Simulation summary

formula & system & functional & remark & intensity-weighted average harmonic wavenumber [cm^-1] & vibrational wavenumber in the harmonic approximation with hydrogen exchanged for deuterium [cm^-1] \\
\hline
otherwise H-terminated Si(110) & band of the rock of SiH3 bonded to Si (2 modes per cell) at the reacting site after the step Si2H6(g) → Si2H5* + H* (at two bonded surface atoms (bare Ge and bare Ge)), 1.3 nm² cell & r2SCAN+rVV10 & the product may have lower forms & 510 & 384 \\